First-principles data

crystal & space group & case & method & result \\
\hline
ZnCdAl & P4mm & -3% uniaxial strain along [110], other dimensions held & LDA & electronic DOS in a window of about ±0.2 eV centered on the Fermi energy 0.249 states/eV per atom; ⟨v$_F$⟩ 10.81 10⁵ m/s; strain energy E$_s$ 6.750 meV atom⁻¹; σ$_{uniaxial}$ (tensile > 0) -4.671 GPa \\
TiMoSe$_2$S$_2$ & P-6m2, hexagonal & - & PBE & electronic DOS in a window of about ±0.2 eV centered on the Fermi energy 0.198 states/eV per atom \\